Calculated properties

crystal  symmetry  system  theory  remark  result
amorphous multicomponent oxide with In, Ga and Zn cations in a mole ratio of 1:1:2  -  O atom (bonded to 1 Ga and 3 Zn; 2.45 Å from the defect) at an O vacancy holding one H (charge +1; as H on metal; the missing O was bonded to 1 Ga and 3 Zn; nearest metals Zn at 1.8 Å, Zn at 1.8 Å, Zn at 2.2 Å, Ga at 2.7 Å and Zn at 3.3 Å)  r²SCAN  not checked against measurements; a learned potential made the glass; without the cell's charged background, about 0.2 eV higher per unit of positive charge; with the core hole its sign may differ  initial-state O 1s core-level binding energy shift relative to the O average in the defect-free film 0.23 eV; O 1s binding energy shift in the initial-state approximation, relative to the same atom without the defect 0.42 eV
HfZrO4  Pc  Mn on Hf's site, polar orthorhombic phase, Hf and Zr in alternate (001) planes, charge -2, spin 5/2, about C1 symmetry, nucleus: Hf with 7 O at 2.05 to 2.28 Å, 3.69 Å from the atom with the most spin  r2SCAN on HSE06 geometries  -  net unpaired spin inside the atomic Voronoi polyhedron 0.007 electrons
nickel monosilicide  Pnma  MnP-type, b < a < c, uniaxial strain perpendicular to (001), transverse lattice vectors fixed  r²SCAN  the structure may change to another form before the highest stress; past the first instability in r2SCAN  deformation energy ΔE at 30% strain in tension 416.4 meV/atom; deformation energy ΔE at 33% strain in tension 482.3 meV/atom; deformation energy ΔE at 34.5% strain in tension 514.8 meV/atom; deformation energy ΔE at 36% strain in tension 536.6 meV/atom
2H-WS2 (P63/mmc) with V on 3.12% of the W sites (5.7×10²⁰ cm⁻³)  -  bulk layered crystal, periodic array of neutral dopants, at the undoped r2SCAN+rVV10 lattice, no spin-orbit coupling  HSE06 on r2SCAN+rVV10 geometries  not checked against measurements  number of mobile holes per impurity atom 1; theoretical E_g (undoped host) 1.576 eV